With ωB97M-V/SMD//B3LYP-D4 with no outer waters, we obtain for [VOF3(H2O)]⁻(aq) (distorted trigonal bipyramidal, doublet) a V-F bond order (Wiberg) of 0.52, a WBI(V–O_oxo) of 1.91 and a WBI(V–OH₂) of 0.28. With RPBE, we obtain for a periodically ordered alloy containing 1 Sn_C per 16 C lattice sites in carbon (space group Fd-3m) (C15Sn (F-43m), uncharged cell, stretched in the [111] direction with all other strains free to relax) a true stress at 1% elongation of 5.00 GPa, a true stress at 2.5% elongation of 10.8 GPa, a true stress at 3.8% elongation of 13.6 GPa, a true stress at 4.4% elongation of 14.3 GPa, a true stress at 5% elongation of 14.5 GPa and a true stress at 5.6% elongation of 14.1 GPa. Calculations on an O vacancy near the SiO2/GaN interface, polar faces of GaN (1.8 Å into the amorphous SiO2 from interface 2, the N face, (000-1), of GaN against SiO2, at a site bonded to 1 Ga + 1 Si, Fermi level at the VBM of GaN, against O2 molecules) with r²SCAN (remark: one site in one model; the defect moves or rebonds away from this site; not converged with the cell's size; not checked against measurements) yield a defect formation energy E_f for q = +2 of 1.15 eV and a defect formation energy E_f for q = +1 of 3.30 eV. With r2SCAN+rVV10 with HSE06 band edges, we obtain for H on Se's site in alpha-GeSe (space group Pnma) (in the growth that favours it most, with chemical potentials relative to the elements of -0.71 eV for H and -0.45 eV for Se) (remark: not checked against measurements) a formation energy at the VBM for charge state +1 of 1.91 eV, a formation energy at the VBM for charge state 0 of 2.75 eV, a formation energy at the VBM for charge state -1 of 3.36 eV and a formation energy (EF = Eg/2) of 2.59 eV. Calculations on Ir_Zr in a-Zr41Si11N48 (site average) with RPBE on r2SCAN geometries (remark: not checked against measurements; a learned potential made the glass; some hops don't start from their lowest state; other atoms move most in some hops; some hops differ from the host atom's; only 2 sites gave a value; sites were chosen for an easy hop of the host's atom) yield a vacancy-assisted diffusion activation energy measured from the Zr self-diffusion value (difference of migration barriers, less the binding to the vacancy) of -1.43 eV. Calculations on the gas-phase abstraction Ir(EtCp)(chd) + H → Ir(cyclo[CH2CHCHCHCHCH])(EtCp) + H2 (chd: 1,3-cyclohexadiene) with PBE0-D3(BJ)//ωB97X-D3(BJ) (remark: the same calculation in ωB97M-V missed its lab check on transition metals' reaction enthalpies) yield a heat of reaction ΔH at 298 K of -54.0 kJ mol⁻¹. With GGA-PBEsol, we obtain for interstitial O at the asymmetric 35.4° grain boundary (1 -4 1)/(-11 -4 5) (Σ27) in bcc Mo (site ranked 46 of 87 from the most stable by a learned potential, 0.79 solute atoms per nm²) (remark: not checked against measurements; the solute changed the boundary's structure) a segregation energy vs. lowest-energy bulk site in Mo (E_seg < 0: bound) of -1.72 eV. With HSE06 + Boltzmann transport with a constant relaxation time, we obtain for Sc2Pt (space group Pnma) (r2SCAN structure, axes b < a < c) (remark: the same calculation in r2SCAN missed its lab check on Hall coefficients for a constant mean free path; so anisotropic that a polycrystal's value can lie far from the mean) an ordinary Hall effect (OHE) coefficient in a weak a-axis magnetic field at 295 K (negative for electrons) of -3.43 ×10⁻¹⁰ m³/C, an ordinary Hall coefficient R0 at 295 K in a weak field parallel to b (negative for electron-like carriers) of 8.03 ×10⁻¹⁰ m³/C, a 295 K low-field ordinary Hall coefficient (B along c, electrons negative, holes positive) of -1.09 ×10⁻¹⁰ m³/C and an ordinary ⟨RH⟩ (295 K, B → 0, orientation average) of 1.17 ×10⁻¹⁰ m³/C. With HISS, we obtain for a regular O atom near the interface of amorphous HfO2 on amorphous In3GaZn2O8 (1.2 Å into the amorphous HfO2 from interface 2, total charge +1, reaction: O-H → H on another O, sought towards the channel's middle) (remark: one path at one site in one model; not checked against measurements) an ETS − EIS of 0.37 eV, a reverse activation energy of 0.10 eV and a ΔE_rxn of 0.27 eV. Calculations on an O vacancy near the interface of amorphous Al2O3 on amorphous InGaZn4O7 (0.1 Å into the amorphous Al2O3 from interface 1, at a site bonded to 2 Al + 2 Zn, Fermi level at the VBM of amorphous InGaZn4O7, against O2 molecules) with HISS (remark: one site in one model; not converged with the cell's size; not checked against measurements) yield a defect formation energy E_f for q = 0 of 5.41 eV. With HSE06 + transition-state theory with r2SCAN prefactors, we obtain for an O vacancy in amorphous In-Ga-Zn oxide (In:Ga:Zn = 3:1:2) (mean over samples) (remark: a learned potential made the glass; not checked against measurements) a log10 D_eff [cm²/s] (T = 100 °C, EF = CBM, trapping at q = 0) of -20.6, a log10 D_eff [cm²/s] (T = 200 °C, EF = CBM, trapping at q = 0) of -16.5, a log10 D_eff [cm²/s] (T = 300 °C, EF = CBM, trapping at q = 0) of -13.9 and a log10 D_eff [cm²/s] (T = 400 °C, EF = CBM, trapping at q = 0) of -12.0. Calculations on paired Y_Zr and V_O at the 180° DW on (100) in o-ZrO2 (Pca2_1) (with the tetragonal pattern reversed and the polar layers in register, charge +1, defect at (0, 0, 0) and (0.25, -0.25, 0.25) of the non-polar parent's cell, 3-fold O site, one defect per 51 Å² of wall, wall moving with oxygen crossing the cation plane) with r2SCAN on r2SCAN+rVV10 geometries (remark: not checked against measurements) yield a ΔE‡ for motion of the undefected domain wall, same area of wall of 0.071 eV. Calculations on the reaction O-TaCl4* + BH3 → O-TaHCl3* + BH2Cl (ligand swap with a co-reactant; following O-H* + TaCl5 → O-TaCl4* + HCl; the grafted Ta is bonded to one O and one OH of the surface) on SiO2(101) surface (α-cristobalite) bearing 4.9 OH/nm² as single silanols (cell cross-section 1.63 nm² parallel to the surface) with r2SCAN+rVV10 (remark: not checked against measurements) yield an energy of adsorption before reaction, with negative values for bound states of -0.87 eV, a net reaction energy including product desorption, from separated reactants to separated products of 0.57 eV, a reaction energy at the most stable site found, from separated reactants to separated products of 0.35 eV, a reaction energy ΔE, separated reactants → adsorbed products (before desorption) of -0.13 eV and an energy of desorption of the gaseous product of 0.70 eV. Calculations on scandium monogermanide (space group Cmcm) with GGA-PBEsol (remark: not checked against measurements) yield an areal ballistic conductance for transport normal to the (001) plane of 0.797 ×10¹⁵ S/m², an areal ballistic conductance for transport normal to the (100) plane of 0.235 ×10¹⁵ S/m², an areal ballistic conductance for transport normal to the (010) plane of 0.328 ×10¹⁵ S/m², an areal ballistic conductance for transport normal to the (110) plane of 0.258 ×10¹⁵ S/m², an areal ballistic conductance for transport normal to the (101) plane of 0.594 ×10¹⁵ S/m² and an areal ballistic conductance for transport normal to the (011) plane of 0.749 ×10¹⁵ S/m². Calculations on RuCl2(CO)2* → RuCl(CO)2* + Cl* on the Al-terminated RuAl(100) surface with harmonic transition-state theory on optB88-vdW//rev-vdW-DF2 (remark: the same calculation in rev-vdW-DF2 missed its lab check on barriers; the barrier may be too low, as DFT didn't follow the whole path) yield a log10 of the forward rate constant in s⁻¹ at 200 °C of 11.0, a log10 of the forward rate constant in s⁻¹ at 300 °C of 11.5, a log10 of the forward rate constant in s⁻¹ at 400 °C of 11.9 and a log10 of the reverse reaction rate per site in s⁻¹ at unit coverages and 300 °C of 3.8. With harmonic transition-state theory on rev-vdW-DF2, we obtain for CH3CH(CH3)NCHCHNC(CH3)CH3* → CH3CH(CH3)NCHCHNC(CH2)CH3* + H* on Ni/Si-terminated NiSi(111) (remark: this method missed its lab check on barriers) a log10 of the reverse reaction rate per site in s⁻¹ at unit coverages and 300 °C of -1.2. With B3LYP-D4/C-PCM, we obtain for the second transition state in the aqueous oxidation of the Si-Si bond of Si(SiH3)2(OH)-SiH3 (a cluster model of silicon) by peracetic acid (3 further explicit waters, etchant at 1 mol/L, multistep oxidation; at this point: Si-O forms, Si-Si breaks and O-O breaks) a Si–Si(leaving group) distance of 2.420 angstrom and an absolute value of the imaginary frequency of 288 cm^-1. Calculations on the ligand transfer F* + AlCl3 → Cl* + AlFCl2, which hands Cl to a top Ga atom (originally bonded to 3 F and 2 O) on (010) surface of fluorinated β-Ga2O3, 11.6 F atoms/nm² (simulation cell with a 1.37 nm² cross-section parallel to the surface) with transition-state theory on r2SCAN+rVV10 (remark: this method missed its lab check on barriers; a higher saddle may lie on the way; the products lie above the transition state; the surface is metastable, as it has a lower form) yield a log10(k/s⁻¹) from the adsorbed state at 150 °C of 4.3, a log10(k/s⁻¹) from the adsorbed state at 250 °C of 5.9 and a log10(k/s⁻¹) from the adsorbed state at 350 °C of 7.0. With GGA-PBEsol, we obtain for substitutional H at the O site in an amorphous Al2O3 stack between TiN(001) electrodes with 5.2 extra O/nm² (1.8 Å from the outermost electrode layer at interface 1, site with 2 Al + 1 Ti nearest neighbours, areal density 8.6×10¹³ cm⁻²) (remark: one site in one model; not checked against measurements) a formation energy at the Fermi energy of the electrode, using H2 and O2 molecules as chemical potential references of 4.37 eV. With ωB97M-V//ωB97X-D3(BJ), we obtain for the fragmentation of gaseous ClF5⁺ to ClF4⁺ and a neutral F atom (remark: not checked against measurements) a ΔE_diss(0 K) of 0.14 eV. With ωB97M-V//ωB97X-D3(BJ), we obtain for gaseous WO(OiPr)2 (name: diisopropoxooxotungsten) (remark: not checked against measurements) an adiabatic electron affinity (EA_a) of 0.47 eV. With B3LYP-D4/C-PCM with 12 explicit outer waters, we obtain for [WF7]⁻(aq) (capped octahedral, singlet) a mean length of the W–F bonds of 1.907 angstrom, a number of hydrogen bonds accepted from the solute by outer-shell water molecules of 0.00 and a number of hydrogen bonds accepted from outer-sphere water molecules of 3. With rev-vdW-DF2, we obtain for Me-amd-covered Cu(111) (1.41 nm² cell, Me-amd: N,N'-dimethylacetamidinate) (remark: not checked against measurements) a ΔEf per adsorbate at θ = 0.7 nm⁻² (ref. CH4(g), NH3(g), H2(g)) of 3.74 eV, a ΔEf per adsorbate at θ = 1.4 nm⁻² (ref. CH4(g), NH3(g), H2(g)) of 3.76 eV, a ΔEf per adsorbate at θ = 2.1 nm⁻² (ref. CH4(g), NH3(g), H2(g)) of 3.74 eV, a ΔEf per adsorbate at θ = 2.8 nm⁻² (ref. CH4(g), NH3(g), H2(g)) of 3.76 eV, a ΔEf per adsorbate at θ = 3.5 nm⁻² (ref. CH4(g), NH3(g), H2(g)) of 3.90 eV and a ΔEf per adsorbate at θ = 4.3 nm⁻² (ref. CH4(g), NH3(g), H2(g)) of 4.35 eV. Calculations on the reaction O-[C3H9Si]* + Mo(NMe2)4 → O-Mo(NMe2)3* + [C3H9Si]NMe2 (Mo(NMe2)4 = tetrakis(dimethylamido)molybdenum) at a full inhibitor layer of (dimethylamino)trimethylsilane (bound by SiMe3(NMe2) + H* → SiC3H9* + C2H7N; 2.7 per nm²) on OH-terminated amorphous Al2O3 (7.2 OH nm⁻²) (1.11 nm² periodic slab, gas held at 10 Pa) with transition-state theory on r2SCAN+rVV10 (remark: not checked against measurements; one patch of a glass that a learned potential made; the slab has a lower form; with estimated vibrations) yield a log10 of the net rate per site in s⁻¹ at 150 °C, ignoring competing reactions of -24.5, a log10 of the net rate per site in s⁻¹ at 250 °C, ignoring competing reactions of -20.8 and a log10 of the net rate per site in s⁻¹ at 350 °C, ignoring competing reactions of -18.3.